Crystal & Space group & System & Theory & Remark & Local magnetic moment on the Ti atom in charge state +2, within its PAW sphere [μB] & Local magnetic moment on the Ti atom in charge state +1, within its PAW sphere [μB] & Local magnetic moment on the Ti atom in charge state 0, within its PAW sphere [μB] \\
\hline
Dy2O3 & Ia-3 & interstitial Ti & r2SCAN meta-GGA & the spin is unsure; a lower state may be missing; 4f moments left out & 1.47 & 1.96 & 1.42 \\